Calculated properties

Crystal	Symmetry	Case	Method	Energy of formation [eV/atom]
monoclinic RhZrSbSe5	Pm, monoclinic	-	r2SCAN+rVV10	-0.84
monoclinic AlRhZrO5	Pc, monoclinic	-	r2SCAN	-2.67
BaAl2O3(TeO3)	P-1	-	r2SCAN	-2.65
TiRu2P3	Pnma	-	r2SCAN+rVV10	-0.81
hexagonal TiTaFe6	P-6m2, hexagonal	-	r2SCAN	0.08
triclinic Ca2PtGeP4	P1, triclinic	-	r2SCAN	-0.88
tetragonal Fe3Ni2Cu3	P4/mmm, tetragonal	-	r2SCAN	-0.02
hexagonal SrZr2O5	P-62m, hexagonal	-	r2SCAN	-3.39
Ti2V3P5	Pmma	-	r2SCAN+rVV10	-1.06
cubic TiMnOsAl	F-43m, cubic	-	r2SCAN+rVV10	-0.52
V2MoSe6	C2/m	-	r2SCAN+rVV10	-0.74
tetragonal ZrSn2Se6	I4/mmm, tetragonal	-	r2SCAN+rVV10	-0.56
rhombohedral GeMoO4	R-3m, rhombohedral	-	r2SCAN	-1.66
monoclinic Rh3SbTe5	Cm, monoclinic	-	r2SCAN+rVV10	-0.46
monoclinic gold monosulfide (AuS)	C2/m, monoclinic	no spin	r2SCAN+rVV10	-0.04
monoclinic Zn2HfO4	Cc, monoclinic	-	r2SCAN	-2.51